- In-Ga-Zn oxide (amorphous, 1:3:6 metal atomic ratio), O atom (bonded to 1 In, 1 Ga and 1 Zn at 1.80 to 2.11 Å), non-defective cell, melt-quench realization 1: LAK on r2SCAN geometries (remark: such values missed their lab check; a learned potential made the glass) ¹⁷O quadrupolar coupling constant C_Q 5.31 MHz
- copper interstitial in amorphous Al3O3N, q = +1, EF = Eg/2 above the VBM, average of the lowest-energy sites of all cells: DD-PBE0 on r2SCAN geometries (remark: not checked against measurements; a learned potential made the glass; the glass settled further in some cells) solution energy relative to a free Cu atom -2.32 eV
- the gas-phase ion-pair formation e⁻ + Nb(SiH3)F4 → NbF4⁻ + SiH3⁺ + e⁻: B2GP-PLYP-D3(BJ)//ωB97X-D3(BJ) (remark: not checked against measurements) 0 K thermochemical limit for the reaction 8.26 eV
- AlBr adsorbate on Mo(321): r2SCAN+rVV10//rev-vdW-DF2 (remark: the same calculation in rev-vdW-DF2 missed its lab check; some starts fell apart, so it may be short-lived) adsorption energy E_ads (negative = bound) -4.39 eV, E_form (ref. Al(s), HBr(g), H2(g)) -3.64 eV
- gas-phase dissociative ionization e⁻ + YCl2(OEt) → YCl(OEt) + Cl⁺ + 2 e⁻: CCSD(T)//ωB97X-D3(BJ) (remark: not checked against measurements) 0 K thermochemical limit for the reaction 18.20 eV
- clean AlN(10-10), reaction N2H4(g) → N2H3* + H* (dissociative adsorption; N2H3 goes to the Al atom and H to the N atom) at two bonded surface atoms (bare Al and bare N), 1.23 nm² cell: ωB97M-V//r2SCAN+rVV10 (remark: not checked against measurements) reactant adsorption energy (negative if bound) -2.61 eV, reaction energy from separated reactants to product -3.71 eV
- aqueous conversion of [Zn(C2H3N4)(H2O)5]⁺ (octahedral, singlet, ligand bound by 1 ring N) to [Zn(C2H4N4)(OH)(H2O)2]⁺ (tetrahedral, singlet, ligand bound by 1 ring N, protonated at ring N), balanced by liquid water; ligand, in any protonation state: 3-amino-1,2,4-triazole: LC-ωPBE-D3(BJ)/SMD//B3LYP-D4 with no outer waters (remark: not checked against measurements) change in standard Gibbs free energy at 25 °C -29.9 kJ mol⁻¹
- bare Cu2O(111) surface, ordered monolayer of the phosphonic acid C2H7O3P (R-PO(OH)2 → RPO3H* + H*, R = ethyl, H* on a surface anion), areal density 3.23 nm⁻², 1-molecule supercell: optB88-vdW on rev-vdW-DF2 geometries (remark: not checked against measurements; a non-stoichiometric surface may be more stable; includes a rearrangement of the surface) SAM formation energy per molecule vs the unfunctionalized surface and gas-phase precursor (negative if exothermic) -2.49 eV
- Si(111), with one H on each top Si atom, etch step (*Si)3Si• + F2(g) → (*Si)3SiF + F(g) (the dangling bond taking F from F2), 1.15 nm² cell: HSE06-D3(BJ)//r2SCAN+rVV10 (remark: not checked against measurements; other bonds change too) ΔE_rxn with reactants and products at infinite separation -4.15 eV, reaction energy before product desorption (relative to isolated reactants) -7.22 eV, desorption energy E_des of the volatile product 3.06 eV
- adatom of silicon on the Si–Ti-terminated (010) facet of TiSi in the FeB structure, ideal bulk-truncated surface: r²SCAN (remark: this method missed its lab check on pure metals' adatoms; this ideal face wouldn't be stable in equilibrium) barrier height for migration along the [001] direction 1.87 eV, hopping barrier across [001] 0.63 eV
- pseudomorphic Al0.25Ga0.75N on GaN(0001), Ga atom (bonded to 3 N at 1.96 to 2.00 Å; 1.9 Å from the defect's centre; 1.6 Å into the GaN from the interface at the N face (000-1) of GaN) at an N vacancy (charge 0; spin moment 1 μB; 0.9 Å into the GaN from the interface at the N face (000-1) of GaN) in a stack: r2SCAN ΔSCF on HSE06 geometries (remark: atoms' shifts narrowly missed their lab check; one small model of the interface; the alloy is an ordered stand-in; the mean of any spin-split line) Ga 2p binding energy shift referenced to the average in the interior of defect-free GaN -0.30 eV
- the product complex of the gas-phase protolysis InCl3 + HI → InCl2I + HCl, singlet: PW6B95-D3(BJ)//ωB97X-D3(BJ) (remark: not checked against measurements) enthalpy relative to the separated reactants at 298 K -58.4 kJ mol⁻¹
- wurtzite GaN with Li on 12.5% of the cation sites and P on 12.5% of the cation sites, stress-free, one quasi-random Ga36Li6P6N48 cell: r2SCAN+rVV10 (remark: not checked against measurements) static dielectric tensor component ε11 = ε22 at constant strain (3 ∥ c) 10.60, εzz (static, z ∥ c) at constant strain 12.98
- In-Ga-Zn oxide (amorphous, 4:1:1 metal atomic ratio), H atom (neighbours Zn at 1.90 Å (which has 4 O), In at 2.07 Å (5 O), In at 2.11 Å (5 O); nearest O at 2.57 and 2.65 Å) at an O vacancy holding two H (charge +2; as one H on metal and a hydroxyl; the missing O was bonded to 3 In and 1 Zn; nearest metals Zn at 1.9 Å, In at 2.1 Å, In at 2.2 Å, In at 2.4 Å and In at 3.6 Å): r²SCAN (remark: such values missed their lab check, which had only other elements; a learned potential made the glass) ²H quadrupole coupling C_Q (eQV_zz/h) -0.017 MHz, electric field gradient asymmetry parameter 0.75
- pristine Ru(0001), C atom (bonded to O and W, and to 3 Ru of the surface; one of 2 alike) of intact adsorbed W(CO)6, surface coverage 0.99 nm⁻²: PBEsol ΔSCF on r2SCAN+rVV10 geometries (remark: its lab check passed, but had no case like this; at best metastable, as a reacted form is lower) binding energy Eb of the carbon 1s level with respect to the Fermi energy after calibration to one experimental line 285.28 eV
- the gas-phase dissociative ionization e⁻ + CF3OCF=CF2 → CF3O + C2F3⁺ + 2 e⁻, parent molecule: perfluoro(methyl vinyl ether): ωB97M-V//ωB97X-D3(BJ) (remark: a ground state's spin is unsure) 0 K thermochemical limit for the reaction 14.68 eV
- surface reaction CHOH_ads → COH_ads + H_ads on single-crystal Rh(211): harmonic transition-state theory on optB88-vdW//rev-vdW-DF2 (remark: the same calculation in rev-vdW-DF2 missed its lab check on barriers; no saddle, as the path falls straight to the products) log10 kf(200 °C) in s⁻¹ 8.8, log10 kf(300 °C) in s⁻¹ 9.6, log10 kf(400 °C) in s⁻¹ 10.2, log10 of the reverse rate coefficient in s⁻¹ per surface site at 300 °C, for unit coverages of the reacting species 5.2
- pair of neutral Cl and Ba atoms in vacuum, collision: head-on, energy: CM frame, electronic state: lowest found: scalar-relativistic PBE0 (remark: not checked against measurements) minimum approach distance at an energy of 1 eV 1.939 Å, minimum approach distance at an energy of 3 eV 1.866 Å, minimum approach distance at an energy of 10 eV 1.697 Å, minimum approach distance at an energy of 30 eV 1.459 Å, minimum approach distance at an energy of 100 eV 1.151 Å, minimum approach distance at an energy of 300 eV 0.857 Å
- amorphous In-Ga-Zn oxide (In:Ga:Zn = 1:2:1), O atom (bonded to 1 In, 2 Ga and 1 Zn; 2.93 Å from the defect) at interstitial H (charge -1; as H on metal; nearest metals Ga at 1.6 Å, Zn at 2.1 Å, Ga at 2.7 Å, Ga at 3.1 Å and Ga at 3.2 Å): r²SCAN (remark: such values missed their lab check; a learned potential made the glass; usually not the lowest form at this charge; includes a lasting rearrangement of the glass) ¹⁷O quadrupolar coupling constant C_Q -2.69 MHz, electric field gradient asymmetry parameter 0.49
- third transition state in the aqueous cleavage of the Si-B bond of Si(OH)3-BH3⁻ (a cluster model of boron-doped silicon) by water, 3 further explicit waters, in pure water, direct path with no adduct; at this point: Si-O forms, Si-B breaks and 3 H transfers: B3LYP-D4/C-PCM d(Si–B) for the bond to the leaving group 2.736 Å, unsigned wavenumber of the imaginary mode 131 cm⁻¹, length of the forming Si–O bond 2.436 Å, attack angle relative to the bond to the leaving group 166 deg
- the gas-phase dissociation Si(O)Me → SiO + CH3: B2GP-PLYP-D3(BJ)//ωB97X-D3(BJ) (remark: not checked against measurements) bond dissociation energy at 0 K 0.91 eV
- second intermediate in the aqueous oxidation of the Si-Si bond of SiHF2-SiH3 (a cluster model of silicon) by HO2⁻, 3 further explicit waters, etchant at 1 mol/L, multistep oxidation; at this point: with the bond whole: ωB97M-V/SMD//B3LYP-D4 Si–Si(leaving group) Wiberg bond index 0.90, intrinsic atomic orbital (IAO) charge on the Si center 1.26 e, leaving-silicon IAO charge 0.45 e
- dissociative electron attachment to gas-phase ZrHCl yielding Cl⁻ and ZrH: B2GP-PLYP-D3(BJ)//ωB97X-D3(BJ) (remark: not checked against measurements; a ground state's spin is unsure) 0 K thermochemical limit for the reaction 1.81 eV
- cubic yttrium oxide, Al-vacancy pair (Al_{Y}–V_{Y}), in the lowest-energy configuration along its migration path: r²SCAN (remark: a rival form or path lies close; an unsure charge correction; not checked against measurements) relaxation volume in charge state -3 with the Fermi level at the valence band maximum 4.4 Å³, Ω_rel for q = -3 with EF at the conduction-band minimum -8.7 Å³
- Ir (iridium) [#225], unsupported (111) film with a thickness of 1.11 nm, made, 5 atomic layers thick, top surface covered by an ordered oxygen overlayer at 7.8 atoms nm⁻², T = 300 K, current ∥ [1-21]: RPBE on rescaled r2SCAN geometries (remark: not checked against measurements) ballistic-limit G/W (chemical potential shift Δμ = -0.2 eV) 21.0 G₀/nm, ballistic-limit G/W (chemical potential shift Δμ = -0.1 eV) 21.1 G₀/nm, ballistic-limit G/W (chemical potential shift Δμ = +0.1 eV) 20.2 G₀/nm, ballistic-limit G/W (chemical potential shift Δμ = +0.2 eV) 18.7 G₀/nm
- a-InGaZnO4 at a low density of 5.24 g/cm³, O atom (bonded to 1 In and 2 Ga at 1.83 to 2.14 Å), non-defective cell, melt-quench realization 4: r²SCAN (remark: such values missed their lab check; a learned potential made the glass) ¹⁷O quadrupolar coupling constant C_Q 3.79 MHz, electric field gradient asymmetry parameter 0.24
- zinc-blende cadmium sulfide, As interstitial: HSE (remark: a lower state may be missing; the guest may have taken a host atom's site; this method missed its lab check) transition level ε(+3/+1) measured from the VBM 0.75 eV, transition level ε(+3/+1) measured down from the CBM 1.36 eV, transition level ε(0/-1) measured from the VBM 1.97 eV, transition level ε(0/-1) measured down from the CBM 0.13 eV
- Al2CuIr [#67], r2SCAN-optimized geometry with lattice parameters a < c < b: r2SCAN + SOC + Boltzmann transport with a constant mean free path (remark: the same calculation in r2SCAN missed its lab check; a component's sign depends on the scattering that is assumed; so anisotropic that a polycrystal's value can lie far from the mean) normal Hall coefficient at 295 K (low field along a, negative for n-type conduction) 13.5 ×10⁻¹⁰ m³/C, ordinary low-field Hall coefficient RH for B ∥ b at 295 K (negative for electrons) 16.8 ×10⁻¹⁰ m³/C, normal Hall coefficient at 295 K in a weak magnetic field parallel to c (negative for n-type conduction) -23.2 ×10⁻¹⁰ m³/C, directional mean of the ordinary Hall coefficient for ωcτ ≪ 1 at 295 K (RH < 0 for electrons) 2.40 ×10⁻¹⁰ m³/C
- ZrO2 [P42/nmc], Hf on Zr's site: DD-RSH-CAM (remark: spin-orbit coupling matters here, and is left out; less sure for a partly filled d or f shell; the carriers may be the host's own; a charge may not be stable) transition level ε(+2/0) measured from the VBM 2.02 eV, transition level ε(+2/0) measured down from the CBM 4.65 eV
- the gas-phase dissociative ionization e⁻ + GaH2(OMe) → GaH(OMe) + H⁺ + 2 e⁻: r2SCAN-D4//ωB97X-D3(BJ) (remark: not checked against measurements) 0 K thermochemical limit for the reaction 16.84 eV
- hydroxylated monoclinic HfO2(-111), with 2.3 terminal OH and 2.3 bridging OH per nm², surface Hf atom (bonded to 5 O, and to O of the adsorbate; 1.6 Å below the adsorbate-free surface's top heavy atom) beside intact adsorbed CF3COOH, coverage 0.76 per nm²: r2SCAN ΔSCF on r2SCAN+rVV10 geometries (remark: its lab check passed, but had no case like this; its calibration, in a metal, may not carry over; at best metastable, as a reacted form is lower; a bond of the surface opens; less sure for a transition metal in a compound) Hf 4f7/2 XPS binding energy referred to the vacuum level of the surface before adsorption and calibrated to a single measured peak 21.28 eV
- an isolated pair of neutral Sr and Ba atoms, lowest electronic state found, head-on collision, by centre-of-mass energy: scalar-relativistic MP2 (remark: not checked against measurements; less sure, as one determinant describes the pair poorly) minimum approach distance at an energy of 3 eV 2.599 Å